DFT results

Q: What does PBEsol+DMFT give for kotulskite (palladium monotelluride) (under +3.38% shear between [1-100] and [0001])?
A: The max. long-lived d moment (PM state) is 0.031 μB, the largest unscreened (instantaneous) d-shell local moment is 0.747 μB and the quasiparticle mass renormalisation is 1.031.

Task: estimate the PBEsol+DMFT result for Ag6HfMg3Ti2 in Cmmm, orthorhombic (uniaxial [100] strain of +2%, laterally clamped).
Answer: max. long-lived d moment (PM state) 0.818 μB, largest unscreened (instantaneous) d-shell local moment 1.827 μB and quasiparticle mass renormalisation 1.577

Q: What does PBEsol+DMFT give for C6Cr3Ti2W in C2/m, monoclinic?
A: The max. long-lived d moment (PM state) is 0.996 μB, the largest unscreened (instantaneous) d-shell local moment is 2.129 μB and the quasiparticle mass renormalisation is 2.034.

Q: What does PBEsol+DMFT give for Ti4NiGaN2 in P-6m2?
A: The max. long-lived d moment (PM state) is 0.119 μB, the largest unscreened (instantaneous) d-shell local moment is 1.549 μB and the quasiparticle mass renormalisation is 1.221.